Simulation summary

[r2SCAN-D4/SMD//B3LYP-D4] Si-Si cleavage by F⁻(aq) in SiGe modeled as the SiH₂(OH)-Si(SiH₃)₂GeH₃ cluster, 3 further explicit waters, etchant at 1 mol/L, associative path (remark: this method missed its lab check; in ωB97M-V/SMD it lies below a neighboring minimum, so is no barrier from that side; the vibrations don't confirm a saddle): G_rel of the second TS (Si–Si bond rupture, 25 °C, zero at the isolated reactants) = 24.9 kJ mol⁻¹
[r2SCAN ΔSCF on r2SCAN+rVV10 geometries] bare, unpassivated amorphous InGaZnO₄, F atom (bonded to Zn and In of the surface) of reacted NF3 (split into NO (with O from the slab, on O), F (on In and Zn) and 2 × F (on Ga)), coverage 0.86 per nm² (remark: not checked against measurements; one small patch, and a learned potential made the glass; other products may be lower): F 1s BE shift (reference: F attached to N in NF₃ vapor) = -3.92 eV, ΔBE_initial(F 1s) vs. F bonded to N in NF₃(g) = -1.90 eV, screening term in ΔE_B(F 1s) relative to N-bound F in NF₃(g) = -2.02 eV
[ωB97X-D3(BJ)] product complex of the gas-phase ligand exchange Rh(CH2CHCH2)(CO)2 + SiH3N(CH3)2 → Rh(N(CH3)2)(CO)2 + SiH3CH2CHCH2, singlet: r_Rh–C (bond cleaved in the reaction) = 2.33 angstrom, Rh-C Mayer bond order (bond broken by the reaction) = 0.76, r_Si–N (bond cleaved in the reaction) = 2.26 angstrom, Si-N Mayer bond order (bond broken by the reaction) = 0.34, Rh–N separation for the bond created by the reaction = 2.07 angstrom, Mayer bond order of the new Rh–N bond made by the reaction = 0.49
[transition-state theory on HSE06-D3(BJ)//r2SCAN+rVV10] amorphous Al₂O₃ with 7.2 OH/nm², reaction C6H6O3P* + H* → PhPO3H2 at a full inhibitor layer of phenylphosphonic acid (bound by PhPO3H2 + OH* → PC6H6O3* + H2O; 3.6 per nm²), 1.11 nm² cell (remark: r2SCAN+rVV10 missed its lab check on layers' densities and losses; one patch of a glass that a learned potential made; other bonds change too; the loss may only thin the layer; the saddle may be that of another motion; the slab has a lower form; with estimated vibrations): common logarithm of the net per-site reaction rate in s⁻¹ at 150 °C, competition from other reactions ignored = -32.9, common logarithm of the net per-site reaction rate in s⁻¹ at 250 °C, competition from other reactions ignored = -23.1, common logarithm of the net per-site reaction rate in s⁻¹ at 350 °C, competition from other reactions ignored = -16.5, common logarithm of the net per-site reaction rate in s⁻¹ at 450 °C, competition from other reactions ignored = -11.7
[r²SCAN] tetragonal Hf₀.₅Zr₀.₅O₂:La,Nb (P42/nmc, 12.5% La and 12.5% Nb relative to all cations), stress-free, one quasi-random Hf12Zr12La4Nb4O64 cell (remark: the same calculation in r2SCAN+rVV10 missed its lab check; the tetragonal cell is distorted, and is tetragonal only on average): ε_r^S (static, mean) = 49.8, lowest principal static dielectric constant at constant strain = 23.7, ε_2^S (static, ε_1^S ≤ ε_2^S ≤ ε_3^S, principal values) = 42.5, highest principal component of the static clamped-strain permittivity = 83.3
[transition-state theory on r2SCAN+rVV10] bare W(110), reaction HfCp(NMe2)3 → Hf(C5H5)(NMe2)2* + NMe2* (HfCp(NMe2)3 = (cyclopentadienyl)tris(dimethylamido)hafnium) at a full inhibitor layer of iodoethane (bound by EtI → C2H4* + I* + ½ H2; 2.7 per nm²), 1.48 nm² cell, gas at 10 Pa (remark: not checked against measurements; the inhibitors move aside, over an unknown barrier; with estimated vibrations): common logarithm of the net per-site reaction rate in s⁻¹ at 150 °C, competition from other reactions ignored = -24.3, common logarithm of the net per-site reaction rate in s⁻¹ at 250 °C, competition from other reactions ignored = -21.0, common logarithm of the net per-site reaction rate in s⁻¹ at 350 °C, competition from other reactions ignored = -18.8
[LDA + Landauer transport] the (31-42) twin boundary in hcp Ti (remark: the same calculation in r2SCAN missed its lab check; may depend on the cell's size; its magnetic state is unsure): RA_↑ = 5.04 fΩ m², spin-down channel area-specific resistance = 5.04 fΩ m²
[rev-vdW-DF2] CH₃N(CH)CH₃ on Cu(111): net Bader charge of the adsorbate = -0.03 e, ΔΦ_ads at an area of 0.9 nm² per adsorbate = -1.50 eV, wavenumber of the stiffest harmonic adsorbate mode = 3051 1/cm
[r²SCAN] amorphous In-Ga oxide (In:Ga = 1:2), O atom (bonded to 3 Ga; 3.87 Å from the defect) at interstitial H (charge -1; as H on metal; nearest metals Ga at 1.5 Å, Ga at 2.1 Å, In at 2.8 Å, Ga at 2.8 Å and In at 2.9 Å) (remark: not checked against measurements; a learned potential made the glass; usually not the lowest form at this charge; without the cell's charged background, about 0.2 eV higher per unit of positive charge; with the core hole its sign may differ): initial-state oxygen 1s core-electron binding energy minus its mean value in the film without defects = 0.04 eV, O 1s binding energy shift in the initial-state approximation, relative to the same atom without the defect = -0.45 eV
[HSE06 ΔSCF] amorphous HfO2 on amorphous In3GaZn2O8, O atom (bonded to 4 Hf at 2.03 to 2.42 Å; 4.8 Å into the amorphous HfO2 from the interface) in a stack (remark: atoms' shifts narrowly missed their lab check; one small model of the interface; includes this model's interface dipole): O 1s core-electron binding energy shift (ΔCEBE), with the a-In₃GaZn₂O₈ interior average set to zero = 0.07 eV
[r2SCAN on r2SCAN+rVV10 geometries] low-cristobalite SiO₂(101) with surface fluorine at an areal density of 4.9 nm⁻², surface F atom (bonded to Si, and to Zr of the adsorbate; level with the adsorbate-free surface's top heavy atom) beside intact adsorbed ZrCl4, coverage 0.61 per nm²: net Bader charge of the fluorine atom in the ground state = -0.85 e, final-state Bader charge of F, including the core-hole charge = -0.04 e
[PBEsol on rescaled r2SCAN geometries] orthorhombic dimolybdenum carbide (Mo₂C) in Pbcn, No. 60, H bound to the C vacancy (remark: not checked against measurements): log10 of the vacancy-to-host-atom ratio at which half of the hydrogen is trapped at 100 °C = -8.5, log10 of the vacancy-to-host-atom ratio at which half of the hydrogen is trapped at 400 °C = -4.8, log10 of the vacancy-to-host-atom ratio at which half of the hydrogen is trapped at 800 °C = -3.1
[PBEsol ΔSCF on HSE06 geometries] monoclinic HfO₂(001)/amorphous SiO₂ stack, O atom (bonded to 1 H at 0.96 Å and 2 Hf at 2.09 to 2.11 Å; bonded to the added H; 0.3 Å into the monoclinic HfO2 from the interface) at interstitial H (charge +1; 0.4 Å into the amorphous SiO2 from the interface) in a stack (remark: atoms' shifts narrowly missed their lab check; one small model of the interface): O 1s core-level shift relative to the same atom in the defect-free structure = 2.63 eV, O 1s chemical shift due to initial-state effects, relative to the same atom in the defect-free system = 1.77 eV, final-state contribution to the O 1s core-level shift relative to the same atom without the defect = 0.86 eV
[r²SCAN] a-InGaZnO (In:Ga:Zn = 2:1:1) with one O atom replaced by Cl, charge +1, as a chloride ion, with Cl bonded to Ga at 2.30 Å, Zn at 2.40 Å, Ga at 2.45 Å (remark: a learned potential made the glass): highest harmonic wavenumber of the defect with the host atoms frozen = 307 1/cm, Bader charge of that Cl = -0.64 e
[PBEsol] TiN in Fm-3m, (3 -1 1) surface, unreconstructed, vicinal to (100), lowest-energy edge termination in PBEsol at midway chemical potentials, whose least coordinated atom is N with 3 neighbours, with 0.5 more N atoms per period than the crystal and its terraces would have (remark: not checked against measurements): γ_surf (chemical potentials midway between the pure elements' limits) = 2.65 J m-2
[HSE06 on r2SCAN+rVV10 geometries] ZrO₂:Yb (Pca2₁, 12.5% cation-site substitution, 3.12% of O sites vacant for charge balance), stress-free, one quasi-random Zr28Yb4O62 cell, uniform polarization reversal through the tetragonal structure (remark: not checked against measurements; the path passes a structure below both polar states): activation barrier for ferroelectric switching = 8.9 meV per formula unit
[r²SCAN] Al₀.₈₃Sc₀.₁₇N:Y (16.7 cat%), layered hexagonal structure with the layers fixed flat, stress-free, one quasi-random Al32Sc8Y8N48 cell (remark: not checked against measurements): unit-cell dimension a = 3.477 angstrom, cell length c = 4.430 angstrom
[HISS] stack of SiO2 on the polar faces of Al0.25Ga0.75N, interface 2, the N face, (000-1), of Al0.25Ga0.75N against SiO2 (remark: one small model of the interface; the same calculation in HSE06 missed its lab check): VBO (VBM of Al₀.₂₅Ga₀.₇₅N minus VBM of amorphous SiO₂) = 1.07 eV, electron barrier height from the Al₀.₂₅Ga₀.₇₅N CBM to the amorphous SiO₂ CBM = 2.87 eV
[RPBE//r2SCAN+rVV10] otherwise H-terminated Si(001)-(2×1) with nonrebonded SB steps, reaction H2O(g) → OH* + H* (dissociative adsorption) at two neighbouring atoms of a step's edge (bare Si and bare Si), 4.73 nm² cell (remark: not checked against measurements): adsorption energy prior to reaction, negative for binding = -0.47 eV, energy of the product relative to the separated reactants = -2.39 eV
[transition-state theory on optB88-vdW//r2SCAN+rVV10] clean (0001) surface of ruthenium, MoCl5 adsorbed on a full inhibitor layer of pyridine (bound by pyridine → pyridine*; 2.5 per nm²), less one molecule per cell,, 1.57 nm² cell, gas at 10 Pa (remark: not checked against measurements; with estimated vibrations): log10(θ) at adsorption-desorption equilibrium for the intact molecule, 400 °C, reactions ignored = 0.0
[rev-vdW-DF2] Ta(CH₃)₂NCl₂* dissociation into Ta(CH₃)NCl₂* + CH₃* on the nitrogen-terminated (10-11) surface of ε-TaN: Ta-C bond length in the transition state (breaking bond) = 3.37 angstrom, imaginary frequency of the transition state (magnitude, rigid slab) = 68 1/cm, net atomic Bader charges summed over the adsorbate in the transition state = -1.41 e, zero-point energy contribution to the forward activation barrier = -0.05 eV
[transition-state theory on rev-vdW-DF2//r2SCAN+rVV10] clean (110) surface of molybdenum, reaction Mo(NMe2)4 → Mo(NMe2)3* + NMe2* (Mo(NMe2)4 = tetrakis(dimethylamido)molybdenum) at a full inhibitor layer of aniline (bound by aniline → C6H6N* + ½ H2; 2.6 per nm²), 1.54 nm² cell, gas at 10 Pa (remark: not checked against measurements; a structure isn't fully relaxed; from a constrained structure, not a true saddle; the final products' energy is unknown; with estimated vibrations): common logarithm of the net per-site reaction rate in s⁻¹ at 150 °C, competition from other reactions ignored = -48.2, common logarithm of the net per-site reaction rate in s⁻¹ at 250 °C, competition from other reactions ignored = -40.1, common logarithm of the net per-site reaction rate in s⁻¹ at 350 °C, competition from other reactions ignored = -34.5
[r2SCAN-D4//ωB97X-D3(BJ)] gas-phase dissociative ionization e⁻ + PMe2(NHMe) → PMe(NHMe)⁺ + CH3 + 2 e⁻ (remark: not checked against measurements): thermochemical threshold E_th(0 K) = 9.16 eV
[r2SCAN+rVV10//rev-vdW-DF2] Mo(HN(CH3)2)(N(CH3)2)(NH) adsorbed on Mo/N-terminated β-Mo2N(001) (remark: the same calculation in rev-vdW-DF2 missed its lab check): reaction energy to form it from solid molybdenum and gaseous CH₄, NH₃ and H₂ = 1.65 eV
[r²SCAN] cubic nickel disilicide (NiSi₂) in Fm-3m, No. 225, V_Ni–V_Si complex (remark: this method missed its lab check on diffusion in compounds): activation energy for migration = 1.78 eV, E_TS with the unreconstructed defect as the energy zero = 1.78 eV
[B3LYP-D4/C-PCM] first transition state in the aqueous cleavage of the Si-H bond of Si(OH)-H on an edge of a ten-atom cage cut from silicon and capped with H, as on a (100) face (a cluster model of silicon) by water, 3 further explicit waters, in pure water, associative path; at this point: Si-O forms and 2 H transfers: Si–H distance to the leaving group = 1.499 angstrom, unsigned wavenumber of the imaginary mode = 590 1/cm, interatomic distance r(Si-O) for the developing bond = 1.818 angstrom, ∠(incoming group···central atom–leaving group) = 90 degrees
[r2SCAN+rVV10] wurtzite Al₀.₆₇Sc₀.₃₃N(0001) thin-film capacitor with its top and bottom Pt(111) electrodes shorted together, 8 cation planes thick, ordered alloy with zigzag chains of the rarer cation, fcc Pt strained to fit the film, abrupt single-domain model, with 1/3 N removed for each outermost cation at its top interface, polarized toward the top interface, planes counted from the interface that the polarization points away from (remark: not checked against measurements): cation–anion polar displacement along the film normal in cation plane 1 = 0.39 angstrom, cation–anion polar displacement along the film normal in cation plane 2 = 0.46 angstrom, cation–anion polar displacement along the film normal in cation plane 3 = 0.45 angstrom, cation–anion polar displacement along the film normal in cation plane 4 = 0.45 angstrom, cation–anion polar displacement along the film normal in cation plane 5 = 0.46 angstrom, cation–anion polar displacement along the film normal in cation plane 6 = 0.46 angstrom
[HISS] β-Ga2O3 in C2/m, Cu on Ga's site, on the Ga site with 6 O neighbours at a mean 2.00 Å, net spin 3 μB at charge +1 and 2 μB at charge 0 (remark: the host also self-traps holes; such barriers missed their lab check, and real ones can be far lower): classical thermal barrier for hole capture from the 1D configuration-coordinate model, starting charge state 0 = 0.03 eV, nonradiative hole capture barrier in the Marcus approximation, charge state 0 before capture = 0.04 eV
[r2SCAN-D4//PBE0-D3(BJ)] the gas-phase reaction Al(iPr-amd)Cl2 → Al(iPr-amd)Cl + Cl, iPr-amd: N,N'-diisopropylacetamidinate (remark: not checked against measurements): ΔH_rxn at 298 K = 513.1 kJ mol⁻¹
[HISS] interstitial H near the Si₄O₅N₂/Si(001) interface, 8.2 Å into the Si from interface 2, bonded to 2 Si at charge +1, bonded to 1 Si at charge -1 (remark: one site in one model; the same calculation in HSE06 missed its lab check): +1/-1 CTL with respect to the VBM of Si = 1.11 eV
[r2SCAN+rVV10] a-Si₂N₂O with coverages of 1.7 nm⁻² for NH₂, 3.4 nm⁻² for OH and 3.4 nm⁻² for NH, etch step (*NH)2(*O)Si(OH) + HCl(g) → (*NH)(*O)SiCl(OH) + *NH2 (HCl breaking the Si-N back bond), at the Si that starts bonded to O at 1.62, O at 1.66, N at 1.70 and N at 1.73 Å, whose 1.73 Å bond breaks, 1.18 nm² cell (remark: its edge-sharing tetrahedra may be unusually reactive; one patch of a glass that a learned potential made; one site of one small amorphous model; the surface is metastable, as it has a lower form): change in zero-point energy from the separated reactants to the product = 0.15 eV
[transition-state theory on r2SCAN+rVV10] NH₂/NH-terminated amorphous Si₃N₄ (4.3 NH₂/nm², 4.3 NH/nm²), reaction C3H8Cl2NSi* + H* → C3H9Cl2NSi at a full inhibitor layer of trichloro(propyl)silane (bound by Si(nPr)Cl3 + H* → SiC3H7Cl2* + HCl; 2.6 per nm²), 1.16 nm² cell (remark: this method missed its lab check on layers' densities and losses; its edge-sharing tetrahedra may be unusually reactive; one patch of a glass that a learned potential made; other bonds change too; the slab has a lower form): decadic logarithm of the reverse reaction rate constant, k in s⁻¹, at 250 °C = 7.2, E_a for desorption of the gaseous product (Arrhenius, 250 °C) = 0.80 eV, log10 of the prefactor of desorption of the gaseous product in s⁻¹ at 250 °C = 18.2, log10 k_des (k_des in s⁻¹) for the gaseous product at 250 °C = 10.5